According to HSE06+D3(BJ), InPS3 (Cmc21, No. 36) has a min. optical phonon freq. at Γ (imag. as negative) of -164.4 cm⁻¹. According to r²SCAN, aluminium monoxycarbide (R-3m, No. 166) (biaxial ε_∥ = +2.25%, (10-10) plane) has an E_strain of 13.13 meV per atom and a ⟨σ_∥⟩ (tension positive) of 9.283 GPa. At the r²SCAN level, Mg2CdZnSe4 (R3m) shows a min. optical phonon freq. at Γ (imag. as negative) of 31.13 cm⁻¹, a mean high-frequency relative permittivity of 5.249 and a direction-averaged n(0) of 2.291. According to LDA, YTlSSe (P-6m2) (-3.6% uniaxial strain along [0001]) has an E_strain of 7.854 meV per atom and a uniaxial stress σ (positive in tension) of -2.661 GPa. At the LDA level, MoCo2NiAl2 (I4mm, No. 107) (remark: doubtful: it includes the strain energy of another functional's geometry) shows an enthalpy of formation of -0.45 eV per atom. According to PET-OMAD-S (machine-learned potential), Ca2MgS3 (P-3m1) has a volume of 20.6 Å^3/atom. At the PBEsol level, K2Ca2PAs (P4mm, No. 99) shows a volume of 31.6 Å^3/atom. At the N12-SX level, magnesium boronitride (P4/mmm, No. 123) (biaxial ε_∥ = -3%, (001) plane) shows a theoretical minimum direct energy gap of 1.987 eV. According to HSE06, Ag3AuTeSe (R3, No. 146) ((0001) in-plane biaxial strain of +1.6%, no out-of-plane cell relaxation) has an average nearest-neighbor distance ⟨d_NN⟩ of 2.628 Å, a minimum first-shell distance around Ag of 2.741 Å and a longest Ag bond length in the first coordination shell of 3.194 Å. According to LDA, Au3VTe4 (P-43m) has an elastic stiffness constant C44 of 14.80 GPa, a Poisson's ratio (Voigt–Reuss–Hill average) of 0.290, a longitudinal sound speed in the polycrystalline material of 2.476 km s⁻¹, an isotropic aggregate V_S of 1.347 km s⁻¹ and a Debye temperature (elastic) of 147.1 K. At the Hartree-Fock+SOC level, Rb2InLuS4 (P2/m, No. 10) shows a theoretical energy band gap of 8.85 eV. At the PBEsol level, lithium indate (I-42d, No. 122) shows an elastic stiffness constant C33 of 116.3 GPa, an elastic stiffness constant C44 of 44.71 GPa, a highest Γ-point phonon frequency of the simulation cell of 592.7 cm⁻¹ and a Poisson's ratio (Voigt–Reuss–Hill average) of 0.361. According to r2SCAN+D3(BJ)-ATM, CuCdAlTe3 (Cm) has a theoretical energy band gap of 1.01 eV. At the WC level, CaPtPb2O6 (Cmmm, No. 65) (uniaxially strained by +3% along [100]) (remark: doubtful: the average over energy may be far from the value at the Fermi level itself, and can even change the other way) shows a density of states within about 0.2 eV of the Fermi energy of 0.252 states/eV per atom. At the vdW-DF-C09 level, Rb2LiBi (Cmcm) (+2% biaxial strain in the (001) plane, other dimensions held) shows an E_strain of 3.355 meV per atom and a ⟨σ_∥⟩ (tension positive) of 0.642 GPa. At the PET-MAD-S 1.6 (machine-learned potential) level, ordered BeTe0.5Se0.5 (Cmmm, No. 65) shows an incompressibility of 59 GPa.